DFT results

formula; system; functional; remark; per-molecule reaction energy ΔEr (from the uncoated surface and gaseous reactant, ΔEr < 0 favorable) [eV]
pristine AlN(101̄0); ordered monolayer of the thiol C11H24OS (R-SH → RS* + H*, R = 11-hydroxyundecyl, H* on a surface anion), packing density 2.59 molecules/nm², 2 per supercell; optB88-vdW on rev-vdW-DF2 geometries; not checked against measurements; -4.32